Formula	Case	Functional	Remark	Result
free-standing (101) slab of polar orthorhombic (Pca21) Hf0.5Zr0.5O2 with 4 cation layers	polar direction c, Hf/Zr/Hf/Zr plane sequence, per 37 Å² cell the positive face gains 1 F⁻ and the negative face has as many O replaced with F	r2SCAN+rVV10	not checked against measurements	mean Bader charge of the cations in cation layer 1 from the face the polarization points toward 2.62 e; mean Bader charge of the cations in cation layer 2 from the face the polarization points toward 2.66 e; mean Bader charge of the cations in cation layer 3 from the face the polarization points toward 2.67 e; mean Bader charge of the cations in cation layer 4 from the face the polarization points toward 2.61 e
unsupported (110) nanosheet comprising 6 cationic layers of t-ZrO2 (P42/nmc)	hkl in the 3.6 × 3.6 × 5.2 Å cell setting, 2 HCl/26 Å² adsorbed on each face	r2SCAN+rVV10	not checked against measurements; it may have no barrier to the lower form; only metastable	⟨q_Bader⟩ of cations in cation layer 1 (surface layer = 1, average of both faces) 2.64 e; ⟨q_Bader⟩ of cations in cation layer 2 (surface layer = 1, average of both faces) 2.69 e; ⟨q_Bader⟩ of cations in cation layer 3 (surface layer = 1, average of both faces) 2.68 e